Simulation summary

Formula & Method & Remark & Calculated insulator gap [eV] \\
\hline
a-Al$_{0.6}$Be$_{0.4}$O$_{1.11}$N$_{0.12}$ deposited on 4H-SiC & dielectric-dependent PBE0 & a learned potential made the glass & 6.856 \\
a-Mg$_{0.6}$Sr$_{0.4}$O deposited on 4H-SiC & dielectric-dependent PBE0 & a learned potential made the glass & 5.177 \\
a-Ta$_2$O$_5$ deposited on single-layer WSe$_2$ & dielectric-dependent PBE0 & a learned potential made the glass; this method failed its lab check & 5.679 \\
a-Lu$_{0.9}$Al$_{0.1}$O$_{1.5}$ deposited on GaP & dielectric-dependent PBE0 & a learned potential made the glass; this method failed its lab check & 5.723 \\
amorphous Lu2O3 on InP & dielectric-dependent PBE0 & a learned potential made the glass; this method failed its lab check & 5.494 \\
a-Nb$_{0.9}$Hf$_{0.1}$O$_{2.45}$ deposited on 4H-SiC & dielectric-dependent PBE0 & a learned potential made the glass & 5.353 \\
amorphous Ge0.8Sc0.2O1.9 on 4H-SiC & dielectric-dependent PBE0 & a learned potential made the glass & 6.281 \\
amorphous Al0.9Zn0.1O1.45 on monolayer WS2 & dielectric-dependent PBE0 & a learned potential made the glass; this method failed its lab check & 6.819 \\
a-Hf$_{0.8}$Y$_{0.2}$O$_{1.38}$N$_{0.35}$ deposited on 4H-SiC & dielectric-dependent PBE0 & a learned potential made the glass & 4.762 \\
amorphous Al0.5Mg0.5O0.91N0.23 on 4H-SiC & dielectric-dependent PBE0 & a learned potential made the glass & 5.022 \\
a-Zr$_{0.8}$Ta$_{0.2}$O$_{2.1}$ deposited on single-layer WS$_2$ & dielectric-dependent PBE0 & a learned potential made the glass; this method failed its lab check & 5.549 \\
a-Si$_{0.9}$P$_{0.1}$O$_{2.05}$ deposited on SiGe & dielectric-dependent PBE0 & a learned potential made the glass; this method failed its lab check & 9.719 \\